The recoil ejection of HfF3 from the surface of rearranged form of fluorinated monoclinic HfO2(-111), with F, then modified (O replaced by 2 F: 0.8 per nm²) (HfF$_{3}$ recoiling as a unit along the outward normal, bound to the surface by 3 Hf–F bonds, its Hf initially 1.07 Å below the uppermost atom, 1.31 nm² supercell at 0 K) was studied in r²SCAN (remark: not checked against measurements), where its ΔE for removal of neutral HfF$_{3}$ to infinity (all atoms frozen) equals 9.14 eV.
The recoil ejection of Si from the surface of Si(111) with an on-top H monolayer (one per top Si) plus an additional 2.6 HCl per nm² (kick along the outward normal to the Si atom and not to its ligands, which has 1 Si-Si and 3 Si-Cl bonds to the surface or its ligands and lies 0.82 Å below the highest atom, 1.15 nm² cell at 0 K) was studied in HSE06 on r2SCAN geometries (remark: the same calculation in r2SCAN missed its lab check on differences between elements' cohesive energies), where its frozen-geometry removal energy E$_{rem}$ of neutral Si equals 12.57 eV.
The recoil ejection of NH from the surface of AlN(10-10), with one NH2 on each top Al and one H on each top N (kick along the outward normal to the group NH as a whole, which has 3 N-Al bonds to the surface and whose N lies 2.61 Å below the highest atom, 0.93 nm² cell at 0 K) was studied in RPBE on r2SCAN geometries (remark: not checked against measurements), where its ΔE for removal of neutral NH to infinity (all atoms frozen) equals 7.03 eV.
Within PBEsol on r2SCAN geometries, the recoil ejection of SiF3 from the surface of a-SiO$_{2}$ with OH (reconstructed) + 5.5 HF nm⁻² (SiF$_{3}$ recoiling as a unit along the outward normal, bound to the surface by 2 Si–O bonds, its Si initially 1.77 Å below the uppermost atom, 1.45 nm² supercell at 0 K) (remark: not checked against measurements; a learned potential made the glass) is found to have a ΔE for removal of neutral SiF$_{3}$ to infinity (all atoms frozen) of 9.61 eV.